Q: What does DFT-PBEsol give for a (100)-oriented surface of tetragonal Al2CaCu2 in P4/nmm (slab thickness = 8.3 Å)?
A: The work function φ is 3.9 eV.

Task: estimate the DFT-PBEsol result for the (100) surface of YMoO3 in Pnma (8.8 Å film) (remark: not the ground state; doubtful: the cells may be in different spin or electronic states, so their differences needn't come from the stated change).
Answer: work function φ 3.7 eV

Q: What does DFT-PBEsol give for a neutral missing Nb atom (v_{Nb}) (10-fold site) in a sheet of Nb3Se2 (simulation box of 45 atoms)?
A: The work function φ is 4.1 eV.

Q: What does DFT-PBEsol give for a (110)-oriented surface of wolframite-type FeMoO4 in P2/c (slab thickness = 10.7 Å)?
A: The work function φ is 5.4 eV.

Q: What does HISS give for a (10-10)-oriented surface of hexagonal As2GaY6 in P-62m (slab thickness = 6.8 Å)?
A: The work function φ is 2.8 eV.

Q: What does DFT (r2SCAN) give for a (311)-oriented surface of L12 GeNi3 (slab thickness = 5.3 Å)?
A: The work function φ is 4.6 eV.

Task: estimate the r2SCAN+D3(BJ)-ATM+SOC result for a (100)-oriented surface of tetragonal Cu2Si2Sr in I4/mmm (slab thickness = 8.3 Å).
Answer: work function φ 3.8 eV

Q: What does DFT-PBEsol give for a (10-10)-oriented surface of trigonal Rh3Y2Zr in P-3m1 (slab thickness = 16.3 Å)?
A: The work function φ is 3.0 eV.

Task: estimate the DFT-PBEsol result for a (0001)-oriented slab of Rh3Ta (about 11 Å thick, with nickel in place of the outermost rhodium).
Answer: work function φ 4.9 eV

Task: estimate the HISS result for a (11-20)-oriented surface of hexagonal AuC2Ti4Zn in P-6m2 (slab thickness = 7.6 Å).
Answer: work function φ 3.5 eV

Q: What does DFT (LDA) give for a (110)-oriented surface of cubic CuMgPd2 in Fm-3m (slab thickness = 10.7 Å)?
A: The work function φ is 4.6 eV.

Task: estimate the vdW-DF3-opt2 result for a nanosheet of h-N3W2 (3-layer stack).
Answer: work function φ 7.2 eV